DFT results

We ran HSE06 on r2SCAN geometries on an In atom (bonded to 6 O; 2.89 Å from the defect) at an O vacancy holding one H (charge +1; as H on metal; the missing O was bonded to 2 In, 1 Ga and 1 Zn; nearest metals Ga at 1.7 Å, Zn at 2.0 Å, In at 2.6 Å, In at 2.9 Å and Ga at 3.2 Å) in amorphous InGaZnO4 of low density (5.53 g/cm³) (remark: such values missed their lab check, which had only other elements; a learned potential made the glass; the sign means little, as η is near 1) and found that its ¹¹⁵In quadrupolar coupling constant C_Q is 199 MHz.

When an In atom (bonded to 6 O at 2.07 to 2.36 Å) in amorphous In-Ga-Zn oxide (In:Ga:Zn = 3:1:2) (defect-free, quenched sample 6) is calculated with LAK on r2SCAN geometries (remark: such values missed their lab check, which had only other elements; a learned potential made the glass), the ¹¹⁵In quadrupolar coupling constant C_Q is 137 MHz.

When an In atom (bonded to 6 O; 2.53 Å from the defect) at interstitial H (charge -1; as a hydroxyl; nearest metals Zn at 2.4 Å, In at 2.5 Å, Zn at 2.7 Å, Zn at 2.7 Å and In at 2.9 Å) in amorphous In-Ga-Zn oxide (In:Ga:Zn = 2:1:2) is calculated with r2SCAN meta-GGA (remark: such values missed their lab check, which had only other elements; a learned potential made the glass; metals trap two of the electrons, and in HSE06 such forms are almost never as stable as charge +1; includes a lasting rearrangement of the glass), the ¹¹⁵In quadrupolar coupling constant C_Q is -235 MHz and the asymmetry parameter of the nuclear quadrupole interaction is 0.31.

When an In atom (bonded to 5 O; to 6 O without the defect; 2.01 Å from the defect) at an O vacancy (charge 0; the missing O was bonded to 3 In; nearest metals In at 1.9 Å, In at 1.9 Å, In at 2.0 Å, Ga at 3.5 Å and In at 3.8 Å) in In-Ga-Zn oxide (amorphous, 3:1:1 metal atomic ratio) is calculated with r2SCAN meta-GGA (remark: such values missed their lab check, which had only other elements; a learned potential made the glass; the sign means little, as η is near 1), the ¹¹⁵In quadrupolar coupling constant C_Q is -134 MHz and the asymmetry parameter of the nuclear quadrupole interaction is 0.95.

We ran r2SCAN with semicore states on an In atom (bonded to 5 O at 2.06 to 2.38 Å) in In-Ga-Zn oxide (amorphous, 5:1:6 metal atomic ratio) (defect-free quenched configuration #2) (remark: such values missed their lab check, which had only other elements; a learned potential made the glass) and found that its ¹¹⁵In quadrupolar coupling constant C_Q is -330 MHz.

We ran HSE06 on r2SCAN geometries on an In atom (bonded to 5 O; 3.54 Å from the defect) at an O vacancy (charge +2; the missing O was bonded to 4 In; nearest metals In at 2.0 Å, In at 2.4 Å, In at 2.5 Å, In at 2.7 Å and In at 3.2 Å) in In2O3 (amorphous) (remark: such values missed their lab check, which had only other elements; a learned potential made the glass; includes a lasting rearrangement of the glass) and found that its ¹¹⁵In quadrupolar coupling constant C_Q is -179 MHz.

We ran r2SCAN with semicore states on an In atom (bonded to 6 O at 2.07 to 2.54 Å) in In-Ga-Zn oxide (amorphous, 2:1:1 metal atomic ratio) (defect-free quenched configuration #3) (remark: such values missed their lab check, which had only other elements; a learned potential made the glass) and found that its ¹¹⁵In quadrupolar coupling constant C_Q is -333 MHz.

When an In atom (bonded to 5 O at 2.10 to 2.18 Å) in amorphous In-Ga oxide (In:Ga = 3:1) (defect-free, quenched sample 4) is calculated with r2SCAN with semicore states (remark: such values missed their lab check, which had only other elements; a learned potential made the glass), the ¹¹⁵In quadrupolar coupling constant C_Q is 163 MHz.

When an In atom (with a share of the trapped electrons; neighbours O at 2.10, 2.27 and 2.35 Å; H at 2.28 Å; nearest metal In at 2.92 Å; 1.86 Å from the defect) at an O vacancy holding one H (charge -1; as H on metal; the missing O was bonded to 4 In; nearest metals In at 1.9 Å, In at 2.1 Å, In at 2.3 Å, In at 2.6 Å and Zn at 3.1 Å) in In-Zn-O in the amorphous phase (In:Zn at. ratio 1:1) is calculated with r2SCAN meta-GGA (remark: such values missed their lab check, which had only other elements; a learned potential made the glass; it may ionize in a larger cell; metals trap two of the electrons, and in HSE06 such forms are almost never as stable as charge +1), the ¹¹⁵In quadrupolar coupling constant C_Q is -354 MHz and the asymmetry parameter of the nuclear quadrupole interaction is 0.85.

We ran r2SCAN meta-GGA on an In atom (bonded to 5 O at 2.08 to 2.17 Å) (the lower in coupling of 2 such) in amorphous In-Ga-Zn oxide (In:Ga:Zn = 4:1:1) (defect-free, quenched sample 2) (remark: such values missed their lab check, which had only other elements; a learned potential made the glass; the sign means little, as η is near 1) and found that its ¹¹⁵In quadrupolar coupling constant C_Q is 100 MHz and its asymmetry parameter of the nuclear quadrupole interaction is 0.98.

We ran r2SCAN meta-GGA on an In atom (bonded to 6 O at 2.11 to 2.49 Å) in In-Ga-O in the amorphous phase (In:Ga at. ratio 2:1) (defect-free quenched configuration #1) (remark: such values missed their lab check, which had only other elements; a learned potential made the glass; the sign means little, as η is near 1) and found that its ¹¹⁵In quadrupolar coupling constant C_Q is -192 MHz and its asymmetry parameter of the nuclear quadrupole interaction is 0.92.

When an In atom (bonded to 6 O; 3.98 Å from the defect) at an O vacancy holding two H (charge +2; as one H on metal and a hydroxyl; the missing O was bonded to 1 In and 3 Zn; nearest metals Zn at 2.0 Å, Zn at 2.0 Å, In at 2.1 Å, Zn at 2.4 Å and Zn at 3.6 Å) in In-Ga-Zn oxide (amorphous, 1:1:2 metal atomic ratio) is calculated with LAK on r2SCAN geometries (remark: such values missed their lab check, which had only other elements; a learned potential made the glass), the ¹¹⁵In quadrupolar coupling constant C_Q is -110 MHz.